Simulation summary

r²SCAN+U predicts that Mn7(PO4)6 [P-1] has a G-modulus of 34 GPa and an elastic modulus of 88 GPa.
DFT (r2SCAN) predicts that Ca₅P₈(010) [C2/m] has an E_surf of 0.72 J m-2.
PBE0 gives Sc₄In₂O₉ [P-3c1] a formation energy from the elements of -3.01 eV per atom.
r²SCAN+rVV10 predicts that Ca₅Ga₂As₆(010) [Pbam] has an E_surf of 0.97 J m-2.